formula, system, functional, remark, result
N vacancy near the interface of SiO2 on the polar faces of GaN, "0.7 Å into the GaN from interface 2, the N face, (000-1), of GaN against SiO2, total charge +2, reaction: H in the N vacancy → the vacancy + H on a nearby anion", r²SCAN + harmonic transition-state theory, one path at one site in one model; may include a change elsewhere in the stack; only H's modes are counted; no tunnelling; not checked against measurements, "hydrogen/deuterium rate ratio of the forward reaction at 125 °C 1.8; hydrogen/deuterium rate ratio of the forward reaction at 400 °C 1.5; kinetic isotope effect on the reverse rate constant, kH/kD, at 125 °C 4.2; kinetic isotope effect on the reverse rate constant, kH/kD, at 400 °C 2.5"
SiO2 on fully strained Si0.5Ge0.5(001) (a∥ = a_Si), "Si dangling bond (backed by two Si and one Ge, a centre of the Pb family) near the interface, 0.9 Å into the Si0.5Ge0.5 from interface 1, total charge 0, reaction: Si• + HF → Si-F + H", r²SCAN + harmonic transition-state theory, "one path at one site in one model; the released atom ends up bonded, not free; an end point may not be fully relaxed; more than one step, with one saddle converged; only H's modes are counted; no tunnelling; not checked against measurements", hydrogen/deuterium rate ratio of the forward reaction at 125 °C 4.5; hydrogen/deuterium rate ratio of the forward reaction at 400 °C 2.5
near-interfacial V_O center in the Al2O3 (amorphous)/β-Ga2O3(-201) stack, "6.0 Å into the β-Ga2O3 from interface 2, total charge +1, reaction: H in the O vacancy → the vacancy + H on a nearby anion", r²SCAN + harmonic transition-state theory, one path at one site in one model; only H's modes are counted; no tunnelling; not checked against measurements, "hydrogen/deuterium rate ratio of the forward reaction at 125 °C 1.7; hydrogen/deuterium rate ratio of the forward reaction at 400 °C 1.5; kinetic isotope effect on the reverse rate constant, kH/kD, at 125 °C 4.0; kinetic isotope effect on the reverse rate constant, kH/kD, at 400 °C 2.4"
O vacancy near the interface of HfO2/SiO2 on Si(001) (model 2), "0.5 Å into the Si from interface 1, the upper (001) face of Si against SiO2, total charge 0, reaction: Si-Si + H2O → Si-OH + H-Si", r²SCAN + harmonic transition-state theory, "one path at one site in one model; only H's modes are counted, with one too many at the saddle; no tunnelling; not checked against measurements", "hydrogen/deuterium rate ratio of the forward reaction at 125 °C 2.1; hydrogen/deuterium rate ratio of the forward reaction at 400 °C 1.5; kinetic isotope effect on the reverse rate constant, kH/kD, at 125 °C 0.8; kinetic isotope effect on the reverse rate constant, kH/kD, at 400 °C 0.9"
Al2O3/GaN(0001) interface with a nearby oxygen vacancy, "2.7 Å into the amorphous Al2O3 from interface 1, the Ga face, (0001), of GaN against Al2O3, total charge +2, reaction: H in the O vacancy + H on a nearby anion → the vacancy + H2", r²SCAN + harmonic transition-state theory, "one path at one site in one model; only H's modes are counted, with one too many at the saddle; no tunnelling; not checked against measurements", "hydrogen/deuterium rate ratio of the forward reaction at 125 °C 2.2; hydrogen/deuterium rate ratio of the forward reaction at 400 °C 1.5; kinetic isotope effect on the reverse rate constant, kH/kD, at 125 °C 2.0; kinetic isotope effect on the reverse rate constant, kH/kD, at 400 °C 1.6"
"As dangling bond (backed by one Al, one Ga and one In) near the interface of Al2O3 on As-terminated In0.5Ga0.5As(001)", "1.0 Å into the In0.5Ga0.5As from interface 2, the lower As-terminated (001) face of In0.5Ga0.5As against Al2O3, total charge -1, reaction: As-H → bare As + H in a nearby bond", r²SCAN + harmonic transition-state theory, "one path at one site in one model; the bonds that change differ from those named; only H's modes are counted, with one too many at the saddle; no tunnelling; not checked against measurements", "hydrogen/deuterium rate ratio of the forward reaction at 125 °C 1.6; hydrogen/deuterium rate ratio of the forward reaction at 400 °C 1.3; kinetic isotope effect on the reverse rate constant, kH/kD, at 125 °C 1.6; kinetic isotope effect on the reverse rate constant, kH/kD, at 400 °C 1.3"
V_O near the interface of orthorhombic Hf0.5Zr0.5O2 with its (100) face on amorphous SiO2, "0.3 Å into the orthorhombic Hf0.5Zr0.5O2 from interface 2, total charge 0, reaction: the O vacancy + H2 → 2 H on its cations", r²SCAN + harmonic transition-state theory, one path at one site in one model; may include a change elsewhere in the stack; only H's modes are counted; no tunnelling; not checked against measurements, "hydrogen/deuterium rate ratio of the forward reaction at 125 °C 1.6; hydrogen/deuterium rate ratio of the forward reaction at 400 °C 1.8; kinetic isotope effect on the reverse rate constant, kH/kD, at 125 °C 1.9; kinetic isotope effect on the reverse rate constant, kH/kD, at 400 °C 1.6"
a regular Si-N bond near the interface of nitrided SiO2 on the polar faces of 4H-SiC, "1.6 Å into the amorphous SiO2 from interface 1, the Si face, (0001), of 4H-SiC against nitrided SiO2, total charge 0, reaction: Si-N + H2 → Si-H + H-N", r²SCAN + harmonic transition-state theory, one path at one site in one model; may include a change elsewhere in the stack; only H's modes are counted; no tunnelling; not checked against measurements, "hydrogen/deuterium rate ratio of the forward reaction at 125 °C 1.5; hydrogen/deuterium rate ratio of the forward reaction at 400 °C 1.8; kinetic isotope effect on the reverse rate constant, kH/kD, at 125 °C 4.4; kinetic isotope effect on the reverse rate constant, kH/kD, at 400 °C 2.5"
a Ge dangling bond (backed by two Ge and one O) near the interface of HfO2 on Ge(001), "0.4 Å into the Ge from interface 2, the lower (001) face of Ge against HfO2, total charge 0, reaction: Ge-H → H in one of that atom's back bonds", r²SCAN + harmonic transition-state theory, one path at one site in one model; only H's modes are counted; no tunnelling; not checked against measurements, "hydrogen/deuterium rate ratio of the forward reaction at 125 °C 2.1; hydrogen/deuterium rate ratio of the forward reaction at 400 °C 1.7; kinetic isotope effect on the reverse rate constant, kH/kD, at 125 °C 1.6; kinetic isotope effect on the reverse rate constant, kH/kD, at 400 °C 1.5"
O vacancy near the interface of SiO2 on the polar faces of Al0.25Ga0.75N, "3.0 Å into the amorphous SiO2 from interface 1, the metal face, (0001), of Al0.25Ga0.75N against SiO2, total charge 0, reaction: Si-Si + H2 → Si-H + H-Si", r²SCAN + harmonic transition-state theory, "one path at one site in one model; only H's modes are counted, with one too many at the saddle; no tunnelling; not checked against measurements", "hydrogen/deuterium rate ratio of the forward reaction at 125 °C 2.2; hydrogen/deuterium rate ratio of the forward reaction at 400 °C 1.7; kinetic isotope effect on the reverse rate constant, kH/kD, at 125 °C 2.0; kinetic isotope effect on the reverse rate constant, kH/kD, at 400 °C 1.4"
"near-interface V_O, monoclinic HfO2(001) on amorphous SiO2", "2.6 Å into the monoclinic HfO2 from interface 2, total charge +1, reaction: H in the O vacancy → the vacancy + H on a nearby anion", r²SCAN + harmonic transition-state theory, one path at one site in one model; only H's modes are counted; no tunnelling; not checked against measurements, "hydrogen/deuterium rate ratio of the forward reaction at 125 °C 0.9; hydrogen/deuterium rate ratio of the forward reaction at 400 °C 1.1; kinetic isotope effect on the reverse rate constant, kH/kD, at 125 °C 2.6; kinetic isotope effect on the reverse rate constant, kH/kD, at 400 °C 2.0"
an N vacancy near the interface of Al2SiO5 on GaN(0001), "4.1 Å into the GaN from interface 1, the Ga face, (0001), of GaN against Al2SiO5, total charge +2, reaction: H in the N vacancy → the vacancy + H on a nearby anion", r²SCAN + harmonic transition-state theory, one path at one site in one model; only H's modes are counted; no tunnelling; not checked against measurements, "hydrogen/deuterium rate ratio of the forward reaction at 125 °C 1.2; hydrogen/deuterium rate ratio of the forward reaction at 400 °C 1.3; kinetic isotope effect on the reverse rate constant, kH/kD, at 125 °C 4.0; kinetic isotope effect on the reverse rate constant, kH/kD, at 400 °C 2.4"
Si dangling bond back-bonded to three Si atoms near the HfO2/Si(001) interface, "0.7 Å into the Si from interface 2, the lower (001) face of Si against HfO2, total charge 0, reaction: Si-Cl + H2O → Si-OH + HCl", r²SCAN + harmonic transition-state theory, "one path at one site in one model; an end point may not be fully relaxed; more than one step, with one saddle converged; only H's modes are counted, with one too many at the saddle; no tunnelling; not checked against measurements", hydrogen/deuterium rate ratio of the forward reaction at 125 °C 1.4; hydrogen/deuterium rate ratio of the forward reaction at 400 °C 1.2